Calculated properties

Task: estimate the DFT-r2SCAN result for monoclinic Hf$_{6}$CN$_{3}$ (space group No. 6).
Answer: shear modulus 138 GPa and Young's modulus 341 GPa

Task: estimate the DFT-r2SCAN result for orthorhombic CoFeB (space group No. 69).
Answer: shear modulus 148 GPa and Young's modulus 375 GPa

Task: estimate the r2SCAN+U result for orthorhombic MoNbO$_{4}$ (space group No. 19).
Answer: shear modulus 68 GPa and Young's modulus 182 GPa

Q: What does r2SCAN+rVV10 give for AcTa2O6 (space group P4/mmm)?
A: The shear modulus is 70 GPa and the Young's modulus is 189 GPa.

Task: estimate the r2SCAN+rVV10 result for β-As$_{2}$Te$_{3}$ (space group No. 166).
Answer: shear modulus 23 GPa and Young's modulus 55 GPa

Task: estimate the DFT-r2SCAN result for monoclinic AlBeF$_{5}$ (space group No. 15).
Answer: shear modulus 39 GPa and Young's modulus 93 GPa

Task: estimate the r2SCAN+rVV10 result for rhombohedral Hf$_{2}$Te$_{3}$ (space group No. 160).
Answer: shear modulus 19 GPa and Young's modulus 47 GPa

Q: What does DFT-r2SCAN give for cubic Al$_{3}$Ba$_{3}$N$_{5}$ (space group No. 198)?
A: The shear modulus is 26 GPa and the Young's modulus is 71 GPa.

Task: estimate the r2SCAN+D4 result for monoclinic ZrTe$_{3}$ (space group No. 11).
Answer: shear modulus 17 GPa and Young's modulus 43 GPa

Task: estimate the r2SCAN+U result for Ca2WO5 (space group P21).
Answer: shear modulus 55 GPa and Young's modulus 142 GPa

Task: estimate the DFT-r2SCAN result for cubic Rh$_{2}$ZnSe$_{4}$ (space group No. 227).
Answer: shear modulus 39 GPa and Young's modulus 104 GPa

Task: estimate the DFT-r2SCAN result for chalcopyrite SnZnP$_{2}$.
Answer: shear modulus 44 GPa and Young's modulus 109 GPa

Task: estimate the r2SCAN+U result for tetragonal V$_{3}$NbO$_{10}$ (space group No. 85).
Answer: shear modulus 37 GPa and Young's modulus 82 GPa

Task: estimate the DFT-r2SCAN result for rhombohedral Ge$_{4}$Se$_{3}$S (space group No. 160).
Answer: shear modulus 20 GPa and Young's modulus 50 GPa

Q: What does r2SCAN+U give for normal spinel TiMg$_{2}$O$_{4}$?
A: The shear modulus is 88 GPa and the Young's modulus is 225 GPa.

Q: What does DFT-r2SCAN give for tetragonal AlCo$_{4}$Mn$_{2}$Nb (space group No. 123)?
A: The shear modulus is 109 GPa and the Young's modulus is 273 GPa.